Simulation summary

[HSE06@PBE] HfSnSi2O8 [I-4m2], -2.4% (001) biaxial strain: calculated minimum direct band gap = 4.726 eV
[HSEsol] Ba2SrTi3O9 [P3m1]: calculated minimum direct band gap = 4.079 eV
[GGA-PBEsol] Sr2TiSnO6 [I4/m], -3% (100) biaxial strain: E(ε) − E(0) = 26.08 meV per atom, average in-plane stress (tensile positive) = -11.40 GPa
[r²SCAN] W3MoO12 [Cm], +2.4% strain along [100], no Poisson relaxation: mean nearest-neighbour distance = 1.788 Å, shortest Mo–neighbor distance in the first coordination shell = 1.735 Å, longest Mo–X distance (X = first-shell neighbor) = 1.777 Å
[GGA-PBE] Lu2Cu9Cr3As7 [Pm]: formation energy = -0.25 eV atom⁻¹
[GW (G0W0@LDA)] PbTiO3 [R3m]: calculated minimum direct band gap = 3.679 eV
[GGA-PBEsol] Cd2Zn3S4Se [R3m], -2.4% (0001) biaxial strain: calculated bandgap energy = 0.57 eV
[PBE+U] Gd4CoAl [F-43m]: magnetic moment = 4.93 μB/atom